BaIr2Ga2 [I4/mmm] was studied in r²SCAN, where its N(EF) with SOC equals 0.26 per eV per atom.
Cs2H2Te [C2/c] was studied in r2SCAN+rVV10, where its energy above hull (E_hull) equals 0.0 meV per atom, its E_coh per atom equals 2.52 eV/atom, its ρ_calc equals 3.83 g cm⁻³ and its ΔHf (incl. SOC) equals -0.768 eV/atom.
grumiplucite (Bi2HgS4) was studied in r2SCAN + SOC, where its spin splitting ΔEVB equals 0.00 meV, its coefficient α of the SOC-induced valence-band spin splitting equals 0.00 eV Å, its spin-orbit-induced spin splitting in the conduction band equals 0.00 meV and its spin-splitting coefficient α for conduction electrons equals 0.00 eV Å.
LaNiIrGe2 [I-4m2] was studied in r²SCAN, where its interband ε2 at 0.5 eV equals 46, its interband ε2 at 0.75 eV equals 35, its interband ε2 at 1 eV equals 25, its interband ε2 at 1.25 eV equals 18, its interband ε2 at 1.5 eV equals 13 and its interband ε2 at 2 eV equals 15.